First-principles data

Compound; Case; Functional; Remark; Result
bcc Mo(110)/Mo(110) interface with 7.1 × 10¹⁴ B atoms/cm² between the two sides; from bottom to top, no twist between close-packed directions; DFT-r2SCAN; an idealized interface; "average Bader charge of B atoms in the interlayer -0.71 e; shortest B–Mo interatomic distance 2.14 Å"
fcc rhodium (111) junction containing 3.6 boron atoms per square nanometre at the interface; bottom-to-top order, close-packed directions parallel, both leads aligned; DFT-r2SCAN; an idealized interface; "average Bader charge of B atoms in the interlayer 0.30 e; shortest B–Rh interatomic distance 2.04 Å"